We ran transition-state theory on r2SCAN+rVV10 on the reaction O-H* + HfCl4 → O-HfCl3* + HCl at a full inhibitor layer of 1,2-ethanedithiol (bound by ethanedithiol + OH* → C2H5S2* + H2O; 3.3 per nm²) on amorphous HfO2 with 6.7 OH per nm² (1.19 nm² cell, gas at 10 Pa) (remark: not checked against measurements; an unconfirmed saddle; one patch of a glass that a learned potential made; the separated products may be too high; with estimated vibrations) and found that its log10 of net reaction events per site per second at 150 °C, disregarding competing reactions is -1.9, its log10 of net reaction events per site per second at 250 °C, disregarding competing reactions is -1.7 and its log10 of net reaction events per site per second at 350 °C, disregarding competing reactions is -1.6.
When the reaction O-H* + Ru(cymene)(chd) → O-Ru(cymene)(chd·H)* (Ru(cymene)(chd) = (1,3-cyclohexadiene)(p-cymene)ruthenium) on TiN(111), with a full layer of O in the places of the next N, and H on one O in three (0.93 nm² cell) is calculated with optB88-vdW//r2SCAN+rVV10 (remark: not checked against measurements), the energy of the adsorbed products relative to the separated reactants is -1.11 eV.
We ran ωB97M-V//r2SCAN+rVV10 on the reaction O-H* + Mn(iPr-amd)2 → O-Mn(iPr-amd)* + HiPr-amd (Mn(iPr-amd)2 = bis(N,N'-diisopropylacetamidinato)manganese) on a-SiO2 (4.1 OH/nm²) (1.45 nm² surface unit cell) (remark: not checked against measurements; one patch of a glass that a learned potential made; the slab has a lower form) and found that its energy of the adsorbed products relative to the separated reactants is -2.35 eV, its reaction energy from the separated reactants to the separated products is -0.45 eV, its reaction energy between isolated reactants and isolated products, surface annealed is -0.72 eV and its desorption energy of the gaseous by-product is 1.89 eV.